{"formula": "Mo3 Nb1 Ta1 Ti1", "sg": "P2/m, no. 10", "case": "superlattice with a 1 + 1 repeat", "xc": "PET-MAD-S 1.6 (machine-learned potential)", "shear modulus (Hill average) [GPa]": 66.35, "Young's modulus (Hill average) [GPa]": 174.5, "Poisson's ratio (Hill average)": 0.315, "longitudinal speed of sound in a polycrystal [km/s]": 4.917, "transverse speed of sound in a polycrystal [km/s]": 2.555, "elastic Debye temperature [K]": 333.8}
{"formula": "C3 Ta2 Ti2", "sg": "C2/m, no. 12", "xc": "PET-OMAD-S (machine-learned potential)", "shear modulus (Hill average) [GPa]": 135.4, "Young's modulus (Hill average) [GPa]": 337.5, "highest zone-centre vibration of the computed cell [cm⁻¹]": 707.9, "Poisson's ratio (Hill average)": 0.246, "longitudinal speed of sound in a polycrystal [km/s]": 6.345, "transverse speed of sound in a polycrystal [km/s]": 3.683}
{"formula": "Hf4CuZnGa2", "sg": "R-3m", "xc": "SevenNet-0 (machine-learned potential)", "shear modulus (Hill average) [GPa]": 8.91, "Young's modulus (Hill average) [GPa]": 26.10, "elastic constant C11 [GPa]": 148.6, "elastic constant C12 [GPa]": 114.2, "elastic constant C13 [GPa]": 106.0, "elastic constant C33 [GPa]": 160.3}
{"formula": "Ca2 O6 Si1 Zr1", "sg": "P4/mmm, no. 123", "case": "superlattice with a 1 + 1 repeat", "xc": "PBEsol", "shear modulus (Hill average) [GPa]": 101.5, "Young's modulus (Hill average) [GPa]": 256.0, "Poisson's ratio (Hill average)": 0.261, "longitudinal speed of sound in a polycrystal [km/s]": 8.630, "transverse speed of sound in a polycrystal [km/s]": 4.908, "elastic Debye temperature [K]": 716.7}
{"formula": "GdErB3C2", "sg": "Pmmm", "case": "2 + 2 superlattice", "xc": "SevenNet-0 (machine-learned potential)", "shear modulus (Hill average) [GPa]": 44.14, "Young's modulus (Hill average) [GPa]": 117.4, "Poisson's ratio (Hill average)": 0.330, "longitudinal speed of sound in a polycrystal [km/s]": 4.828, "transverse speed of sound in a polycrystal [km/s]": 2.431, "elastic Debye temperature [K]": 353.5}